Computed values

At the r²SCAN level, Zr5Nb [Cmmm] shows a resistivity times mean free path along worst axis of 11.6 ×10⁻¹⁶ Ω m².
According to HSE06, K2TaF8 [P-1] has a computed least direct gap of 4.39 eV and a computed band gap with spin-orbit coupling of 4.38 eV.
According to r²SCAN, CaAl [Pmmn] has a mean Bader charge (Ca) of 1.24 e and a mean Bader charge (Al) of -1.24 e.
At the r²SCAN level, NaPbYF6 [P4_2nm] shows an energy above hull of 98 meV/atom, a cohesive energy of 4.90 eV/atom, a density of 4.65 g/cm³ and a formation energy with spin-orbit coupling of -3.386 eV/atom.